Calculated properties

Task: estimate the r²SCAN+rVV10 with HSE06 band edges result for a tetragonal SnO2(100)/orthorhombic ScAlN2(010) [wurtzite (10-10)] stack.
Answer: valence offset (film less substrate) -1.47 eV and conduction offset (film less substrate) -2.83 eV

Task: estimate the r²SCAN+rVV10 with HSE06 band edges result for a cubic Ge(100)/cubic NaCl(100) stack.
Answer: valence offset (film less substrate) 4.41 eV and conduction offset (film less substrate) -1.60 eV

Q: What does r²SCAN+rVV10 give for I4/mcm Mo5Si3(110) on I-42m Cu2CdSiTe4(110) (remark: this method failed a lab check: work of separation)?
A: The work of separation is 2.16 J/m².

Task: estimate the r²SCAN+rVV10 result for Cmc21 ZrGeTe4(010) on Fd-3m Si(100), fit 2.
Answer: work of separation 1.17 J/m² and shortest distance across 2.53 Å

Q: What does r²SCAN+rVV10 with HSE06 band edges give for HgI2 on HfNCl (remark: this method failed a lab check: barrier for holes)?
A: The hole barrier from the lower sheet into the upper is -1.00 eV.

Q: What does r²SCAN+rVV10 give for A15 Nb3Au(110) on orthorhombic Na2S5(011), fit 2?
A: The shortest distance across is 2.34 Å and the interface dipole is -0.340 eV.

Q: What does r²SCAN+rVV10 give for orthorhombic InPO4(010) on hexagonal ZnO(10-10)?
A: The work of separation is 1.59 J/m², the shortest distance across is 1.92 Å and the interface dipole is 3.04 eV.

Task: estimate the r²SCAN+rVV10 result for hexagonal CdS(10-10) on tetragonal BaTe3(100).
Answer: work of separation 0.314 J/m², shortest distance across 2.79 Å and interface dipole 0.273 eV

Q: What does r²SCAN with HSE06 band edges give for Ta3Zn on amorphous Al2O3 (remark: a learned potential made the glass; doubtful)?
A: The hole barrier is 4.45 eV.

Q: What does r²SCAN+rVV10 give for P-3m1 SiTe2(01-11) on P-1 HfZrO4(110) [baddeleyite (110)] (remark: this method failed a lab check: work of separation)?
A: The work of separation is 0.794 J/m².

Q: What does r²SCAN+rVV10 give for Ni(001) on Ga2O3(0001) (corundum structure)?
A: The spacing is 1.73 Å.

Q: What does r²SCAN+rVV10 with HSE06 band edges give for cubic AlP(110) covered by TiSi2(021) (Cmcm) (remark: this method failed a lab check: a barrier's change between two metals on one substrate)?
A: The electron barrier is 0.521 eV and the hole barrier is 1.74 eV.

Task: estimate the r²SCAN+rVV10 result for orthorhombic Bi2O2S(110) on GaSe(0001) (P63/mmc).
Answer: work of separation 0.254 J/m², shortest distance across 3.25 Å and interface dipole -0.00222 eV

Task: estimate the r²SCAN result for Y3Zr2N4 (C2/m).
Answer: bulk modulus 160 GPa

Task: estimate the r²SCAN+rVV10 with HSE06 band edges result for a cubic BP(110)/tetragonal Ba2PbO4(110) stack, fit 2.
Answer: valence offset (film less substrate) 1.12 eV and conduction offset (film less substrate) 0.662 eV

Task: estimate the r²SCAN+rVV10 result for a film of Ni(111) on AlF3(11−20) (remark: this method failed a lab check: a work of adhesion's change between two substrates).
Answer: work of separation 0.300 J/m², work of adhesion (at most twice the metal's surface energy) 0.302 J/m² and contact angle 151 degrees

Task: estimate the r²SCAN+rVV10 result for delafossite CuCrO2(1-102) on cubic LaP(100).
Answer: work of separation 1.03 J/m², shortest distance across 2.23 Å and interface dipole 0.385 eV

Q: What does r²SCAN+rVV10 give for P4/nmm SrHCl(001) on R-3m Sr3V2O8(0001)?
A: The work of separation is 0.291 J/m², the shortest distance across is 3.00 Å and the interface dipole is 0.495 eV.

Task: estimate the r²SCAN+rVV10 result for hexagonal K3Sb(0001) on TiO2(101) (P42/mnm).
Answer: work of separation 0.550 J/m², shortest distance across 2.57 Å and interface dipole -2.30 eV

Task: estimate the r²SCAN+rVV10 result for rock-salt TbAs(100) on tetragonal Cu2S(101) (remark: this method failed a lab check: work of separation).
Answer: work of separation 1.17 J/m²

Q: What does r²SCAN+rVV10 give for Pnma SnS(100) on R-3m RbLaSe2(0001)?
A: The work of separation is 0.230 J/m², the shortest distance across is 3.39 Å and the interface dipole is 1.09 eV.

Task: estimate the r²SCAN result for TaRu (P4/mmm).
Answer: energy of formation -0.35 eV/atom

Task: estimate the r²SCAN+rVV10 result for InGa2N3 (Cmc21).
Answer: net moment 0.00 μB/atom

Q: What does r²SCAN give for La8GeP5 (I-4)?
A: The shear modulus is 32 GPa and the Young's modulus is 83 GPa.